- wurtzite GaN [#186], point defect Moᵢ, each chemical potential set to the energy per atom of the pure element: HSE06 (remark: a lower state may be missing; a hybrid suits this metal reservoir poorly; not checked against measurements) energy of defect formation with the Fermi level at the gap centre 7.17 eV, energetically most favorable charge state, Fermi level halfway between VBM and CBM 2 e, formation energy E_f of the defect with charge +4 for a Fermi level at the top of the valence band 1.78 eV, formation energy E_f of the defect with charge +3 for a Fermi level at the top of the valence band 2.43 eV, formation energy E_f of the defect with charge +2 for a Fermi level at the top of the valence band 3.96 eV, formation energy E_f of the defect with charge +1 for a Fermi level at the top of the valence band 6.40 eV